First-principles data

Calculations on the neutral strontium vacancy in rhombohedral RuSr3O6 (space group No. 148) (40-atom simulation cell) with r2SCAN+rVV10 yield a density of states within about 0.4 eV of the Fermi energy of 0.331 states/eV per atom, a spin polarisation near the Fermi level of 94.24 %, a total magnetic moment per cell of 6 μB and a largest atomic spin magnetic moment of 1.000 μB. Calculations on a gallium-on-tin substitution in rhombohedral SnSi3CGe3 (space group No. 160) (site fraction 1/4) with r2SCAN+SOC yield a density of states within about 0.4 eV of the Fermi energy of 0.106 states/eV per atom. Calculations on a zinc-on-cobalt substitution in tetragonal Co8RhS8 (space group No. 139) (site fraction 1/16) with r2SCAN yield a density of states within about 0.4 eV of the Fermi energy of 0.452 states/eV per atom. With SCAN+rVV10, we obtain for a tin-on-aluminum substitution in cubic AlCu4Zr (space group No. 216) (site fraction 1/4) a density of states within about 0.4 eV of the Fermi energy of 0.566 states/eV per atom. Calculations on Pb substituting for Pd in Ba6PdN (space group C2/m) (16.7% Pb) with r2SCAN+rVV10 yield a density of states within about 0.4 eV of the Fermi energy of 0.973 states/eV per atom. With HISS, we obtain for a tantalum-on-tin substitution in triclinic Pt2SnHfSe8 (space group No. 2) (site fraction 1/4) a density of states within about 0.4 eV of the Fermi energy of 0.098 states/eV per atom. Calculations on tetragonal zinc germanium arsenide (ZnGeAs2) (space group No. 115) with PBEsol yield a density of states within about 0.4 eV of the Fermi energy of 0.079 states/eV per atom. With HSE03, we obtain for a neutral Cu vacancy in Mg2NiCu3 (space group R-3m) (24-atom cell) a density of states within about 0.4 eV of the Fermi energy of 0.310 states/eV per atom. Calculations on C15 Co2Ti (space group No. 227) with r2SCAN yield a density of states within about 0.4 eV of the Fermi energy of 1.297 states/eV per atom. With PBEsol, we obtain for triclinic Sn5SiGe6 (space group No. 1) a density of states within about 0.4 eV of the Fermi energy of 0.116 states/eV per atom. With HSE12, we obtain for cubic CaSrBa2 (space group No. 216) a density of states within about 0.4 eV of the Fermi energy of 1.120 states/eV per atom. Calculations on Cu substituting for Mo in MoAl5 (space group P6322) (1 in 8) with PBEsol yield a density of states within about 0.4 eV of the Fermi energy of 0.243 states/eV per atom. With r2SCAN, we obtain for the neutral iron vacancy (site 2 of 4) in monoclinic Fe8Ta3Mg (space group No. 8) (36-atom simulation cell) a density of states within about 0.4 eV of the Fermi energy of 0.666 states/eV per atom, a spin polarisation near the Fermi level of 0.02 %, a total magnetic moment per cell of 41.76 μB and a largest atomic spin magnetic moment of 2.412 μB. With PBEsol, we obtain for the neutral magnesium vacancy in tetragonal Al2Ga2Mg (space group No. 139) (45-atom simulation cell) a density of states within about 0.4 eV of the Fermi energy of 0.298 states/eV per atom. Calculations on a mercury-on-indium substitution (3-fold site) in orthorhombic In3Ir (space group No. 63) (site fraction 1/18) with HSE06 yield a density of states within about 0.4 eV of the Fermi energy of 0.314 states/eV per atom. Calculations on an iridium-on-ruthenium substitution in tetragonal Pd3RuSc4 (space group No. 123) (site fraction 1/4) with HISS yield a density of states within about 0.4 eV of the Fermi energy of 0.393 states/eV per atom. Calculations on the neutral aluminum vacancy (site 3 of 5) in tetragonal Al7AgLa2 (space group No. 115) (40-atom simulation cell) with PBEsol yield a density of states within about 0.4 eV of the Fermi energy of 0.333 states/eV per atom. With LDA, we obtain for rhombohedral VZrHfSe6 (space group No. 146) a density of states within about 0.4 eV of the Fermi energy of 0.474 states/eV per atom, a spin polarisation near the Fermi level of 65.73 % and a largest atomic spin magnetic moment of 1.175 μB. With r2SCAN, we obtain for hexagonal AgAu5 (space group No. 187) a density of states within about 0.4 eV of the Fermi energy of 0.272 states/eV per atom. Calculations on a neutral platinum-on-tungsten antisite (next to 4 Ni and 8 W) in tetragonal NiPtW6 (space group No. 123) (32-atom simulation cell) with r2SCAN yield a density of states within about 0.4 eV of the Fermi energy of 0.697 states/eV per atom. Calculations on the neutral vanadium vacancy in tetragonal Al8V4Sc (space group No. 139) (26-atom simulation cell) with r2SCAN yield a density of states within about 0.4 eV of the Fermi energy of 0.687 states/eV per atom. With HSEsol, we obtain for LaV6Sn6 (space group P6/mmm) a density of states within about 0.4 eV of the Fermi energy of 0.371 states/eV per atom. With r2SCAN+SOC, we obtain for monoclinic ZnPtRuCu2 (space group No. 5) a density of states within about 0.4 eV of the Fermi energy of 0.810 states/eV per atom. With PBEsol, we obtain for an iodine-on-tellurium substitution (next to 3 La, 1 Sc and 2 Y) in triclinic ScY2La3Te6 (space group No. 2) (site fraction 1/18) a density of states within about 0.4 eV of the Fermi energy of 0.684 states/eV per atom. Calculations on an indium-on-zinc substitution in tetragonal Zn2Ni6N (space group No. 123) (site fraction 1/8) with r2SCAN+SOC yield a density of states within about 0.4 eV of the Fermi energy of 0.708 states/eV per atom. Calculations on a neutral platinum-on-nickel antisite (site 4 of 8) in orthorhombic Ni12Pd2PtFe (space group No. 25) (32-atom simulation cell) with r2SCAN+rVV10 yield a density of states within about 0.4 eV of the Fermi energy of 1.119 states/eV per atom, a spin polarisation near the Fermi level of -73.47 % and a largest atomic spin magnetic moment of 3.236 μB. Calculations on a neutral carbon interstitial in rhombohedral Bi3In4 (space group No. 148) (28-atom simulation cell) with HSE06 yield a density of states within about 0.4 eV of the Fermi energy of 0.397 states/eV per atom. With PBEsol, we obtain for a nickel-on-cobalt substitution in tetragonal Cu6AgCo (space group No. 123) (site fraction 1/4) a density of states within about 0.4 eV of the Fermi energy of 0.635 states/eV per atom, a spin polarisation near the Fermi level of -45.85 %, a total magnetic moment per cell of 3.236 μB and a largest atomic spin magnetic moment of 1.263 μB. Calculations on the neutral titanium vacancy (site 1 of 4) in monoclinic Ti7CN6 (space group No. 12) (42-atom simulation cell) with LDA yield a density of states within about 0.4 eV of the Fermi energy of 0.350 states/eV per atom. Calculations on the neutral tin vacancy in hexagonal SnNi2Sb (space group No. 187) (32-atom simulation cell) with mBEEF yield a density of states within about 0.4 eV of the Fermi energy of 0.508 states/eV per atom. Calculations on the neutral gold vacancy (4-fold site) in orthorhombic Ga4CuAu3Sr2 (space group No. 21) (30-atom simulation cell) with PBEsol yield a density of states within about 0.4 eV of the Fermi energy of 0.451 states/eV per atom. With r2SCAN, we obtain for the neutral tin vacancy in hexagonal Sn2Zn3CuPt (space group No. 194) (42-atom simulation cell) a density of states within about 0.4 eV of the Fermi energy of 0.254 states/eV per atom.